DFT results

Crystal	System	Theory	Length of the new Si-Cl bond in the product [Å]
Si(100)-(2×1), with one Cl on each dimer atom	etch step (*Si)2(*SiCl)Si• + CCl4(g) → (*Si)2(*SiCl)SiCl + CCl3(g) (the dangling bond taking Cl from CCl4), 1.18 nm² cell	r2SCAN+rVV10	2.06